formula & space group & method & result \\
\hline
NbVFe & Amm2, No. 38 & r²SCAN & electron occupation of the 4d subshell per niobium atom 4.3; occupied Nb 4d band center relative to the Fermi level -1.91 eV; electron occupation of the 3d subshell per vanadium atom 4.0; occupied V 3d band center relative to the Fermi level -1.69 eV; electron occupation of the 3d subshell per iron atom 6.7; occupied Fe 3d band center relative to the Fermi level -2.60 eV \\
Co3(N2H4)2(N3)6 & P2_1/c, No. 14 & r²SCAN & density of states effective mass for electrons 4.9 m0; conduction band effective density of states Nc at 300 K 2.8e+20 per cm³; energy separation to the next conduction band of the same spin 0.00 eV; energy offset to the CBM of the other spin channel 2.09 eV; valence-band hole effective mass 13 m0; hole DOS effective mass 8.2 m0 \\
MgCrO4·11H2O & P-1, No. 2 & r2SCAN+rVV10 & effective mass of electrons 23.00 m0 \\
Pd6Zn5In & Cmmm, No. 65 & r²SCAN & mean ε2 over 800–2500 nm (interband only, no Drude term) 17 \\
ordered Cs0.8Rb0.2At & Immm, No. 71 & r2SCAN+rVV10 & rubidium electric field gradient (Vzz) -0.85 ×10²¹ V/m²; Rb quadrupolar asymmetry parameter ηQ 0.92; Rb quadrupolar coupling magnitude 2.75 MHz; highest Rb NQR frequency 1.56 MHz \\
La2Au3Al4Si2 & Cmmm, No. 65 & r²SCAN & Im ε_inter at ħω = 3 eV 14; Im ε_inter at ħω = 5 eV 8.2 \\
CsInP & C2/m & r2SCAN+rVV10 & In quadrupolar coupling magnitude 88.9 MHz; highest In NQR frequency 13.5 MHz; phosphorus electric field gradient (Vzz) -2.79 ×10²¹ V/m²; P quadrupolar asymmetry parameter ηQ 0.59 \\
Ti2GeO6 & Ibam, No. 72 & r2SCAN shifted to the HSE06 gap & static refractive index n(0) 1.74; electronic dielectric constant 3.04; n(589 nm) 1.78; static electronic birefringence 0.023; Δn(589 nm) 0.025; Abbe coefficient 32 \\